DFT results

V2WOs2Si (P4/mmm) / DFT-PBEsol / formation energy -0.3 eV per atom
TaO2Br (tantalum dioxybromide) (Cmcm) / hybrid DFT (HSE06) / calculated band gap 2.8 eV
Ni5Be2H2 (I4/mmm) / DFT (r2SCAN) / resistivity at 300 K of a square wire 8 nm wide in r2SCAN 14.4 μΩ cm
Cu2Si3P5 (Imm2) / DFT (r2SCAN) / formation energy -0.2 eV per atom